First-principles data

When a C atom (in C3H10N, which has no bond to the surface; bonded to 3 H and N) of reacted HNEtMe (turned into C3H10N (with H from the slab, with no bond to the surface)) on amorphous SiO2 with 4.1 OH per nm² (coverage 0.69 per nm²) is calculated with r²SCAN ΔSCF on r²SCAN+rVV10 geometries (remark: not checked against measurements; one small patch, and a learned potential made the glass; the surface is metastable, as it has a lower form; other products may be lower), the core-level C 1s binding-energy shift (relative to C bonded to 3 H and N in gaseous HNEtMe) is 1.08 eV, the initial-state part of the C 1s shift (relative to C bonded to 3 H and N in gaseous HNEtMe) is 1.69 eV and the final-state (screening) part of the C 1s shift (relative to C bonded to 3 H and N in gaseous HNEtMe) is -0.61 eV.